Calculations on the (100) surface of HgS (Pmmn) (6.3 Å film) with PBEsol yield a γ_surf of 0.23 J/m².

Calculations on the (0001) surface of VMo4 (R-3m) (17.9 Å film) with r2SCAN+SOC (remark: doubtful: it includes the strain energy of another functional's geometry) yield a γ_surf of 3.34 J/m².